DFT results

F on O's site next to a vacancy of O in monoclinic HfO2 (P21/c) (on the O site with 4 Hf neighbours at a mean 2.20 Å and the O site with 3 Hf neighbours at a mean 2.08 Å, net spin 1 μB at charge +2 and 0 μB at charge +1, in a metastable form at charge +2) was studied in HISS (remark: the pair isn't bound at some charges; such values missed their lab check), where its relaxation energy (charge +2, from the geometry of charge +1) equals 1.06 eV, its Huang Rhys factor (charge +2, from the geometry of charge +1) equals 32, its effective phonon energy (charge +2, along the +2/+1 configuration coordinate) equals 27 meV, its relaxation energy (charge +1, from the geometry of charge +2) equals 1.06 eV, its Huang Rhys factor (charge +1, from the geometry of charge +2) equals 31 and its effective phonon energy (charge +1, along the +2/+1 configuration coordinate) equals 28 meV.
Within HISS, the Hf–H complex (Hf_{Si}–H_{i}) in alpha-quartz SiO2 (P3_221) (spin magnetic moments of 0 and 1 μB in charge states +1 and 0, respectively) (remark: one charge is never the lowest (negative U); such values missed their lab check) is found to have a relaxation energy (charge +1, from the geometry of charge 0) of 1.98 eV, a Huang Rhys factor (charge +1, from the geometry of charge 0) of 69, an effective phonon energy (charge +1, along the +1/0 configuration coordinate) of 25 meV, a relaxation energy (charge 0, from the geometry of charge +1) of 1.66 eV, a Huang Rhys factor (charge 0, from the geometry of charge +1) of 55 and an effective phonon energy (charge 0, along the +1/0 configuration coordinate) of 25 meV.
A nitrogen–silicon divacancy (V_{N}–V_{Si}) in β-Si3N4 (N site with 3 Si ligands, mean bond length 1.74 Å, net spin moment 0 μB when the charge is -1 and 1 μB when it is -2, metastable geometry at charge -2) was studied in r2SCAN (remark: one charge is never the lowest (negative U); from an extrapolated curve; such values missed their lab check), where its relaxation energy (charge -1, from the geometry of charge -2) equals 1.63 eV.
Within DD-r2SCAN, substitutional Sb on the N site in wurtzite GaN (P6_3mc) (spin magnetic moments of 1 and 0 μB in charge states +1 and 0, respectively) (remark: such values missed their lab check) is found to have a relaxation energy (charge +1, from the geometry of charge 0) of 0.48 eV, a Huang Rhys factor (charge +1, from the geometry of charge 0) of 11, an effective phonon energy (charge +1, along the +1/0 configuration coordinate) of 36 meV, a relaxation energy (charge 0, from the geometry of charge +1) of 0.53 eV, a Huang Rhys factor (charge 0, from the geometry of charge +1) of 11 and an effective phonon energy (charge 0, along the +1/0 configuration coordinate) of 40 meV.
A vacancy of Ga next to a vacancy of O in InGaZnO4 (P2/m) (with its cations ordered, on the O site with 2 Ga + 2 Zn neighbours at a mean 1.99 Å, net spin 1 μB at charge 0 and 0 μB at charge -1) was studied in HSE06 (remark: such values missed their lab check), where its relaxation energy (charge 0, from the geometry of charge -1) equals 0.79 eV, its Huang Rhys factor (charge 0, from the geometry of charge -1) equals 26, its effective phonon energy (charge 0, along the 0/-1 configuration coordinate) equals 24 meV, its relaxation energy (charge -1, from the geometry of charge 0) equals 1.19 eV, its Huang Rhys factor (charge -1, from the geometry of charge 0) equals 35 and its effective phonon energy (charge -1, along the 0/-1 configuration coordinate) equals 30 meV.
A vacancy of Al in α-Al2O3 (R-3c) (net spin 2 μB at charge -1 and 1 μB at charge -2, in a metastable form at charge -1) was studied in HSE06 (remark: such values missed their lab check), where its relaxation energy (charge -1, from the geometry of charge -2) equals 1.07 eV, its Huang Rhys factor (charge -1, from the geometry of charge -2) equals 15, its effective phonon energy (charge -1, along the -1/-2 configuration coordinate) equals 60 meV, its relaxation energy (charge -2, from the geometry of charge -1) equals 1.32 eV, its Huang Rhys factor (charge -2, from the geometry of charge -1) equals 18 and its effective phonon energy (charge -2, along the -1/-2 configuration coordinate) equals 67 meV.
A B interstitial defect in c-Si (spin magnetic moments of 0 and 1 μB in charge states +1 and 0, respectively) was studied in r2SCAN (remark: one charge is never the lowest (negative U); from an extrapolated curve; such values missed their lab check), where its relaxation energy (charge 0, from the geometry of charge +1) equals 0.54 eV and its Huang Rhys factor (charge 0, from the geometry of charge +1) equals 26.
Substitutional Be on the C site in 4H-SiC (C_k site, net magnetic moment 1 μB when the charge is +3 and 0 μB when it is +2) was studied in DD-r2SCAN (remark: it has rearranged away from the named sites; a lower electronic state was found; such values missed their lab check), where its relaxation energy (charge +3, from the geometry of charge +2) equals 0.69 eV, its Huang Rhys factor (charge +3, from the geometry of charge +2) equals 18, its effective phonon energy (charge +3, along the +3/+2 configuration coordinate) equals 34 meV, its relaxation energy (charge +2, from the geometry of charge +3) equals 0.72 eV, its Huang Rhys factor (charge +2, from the geometry of charge +3) equals 16 and its effective phonon energy (charge +2, along the +3/+2 configuration coordinate) equals 41 meV.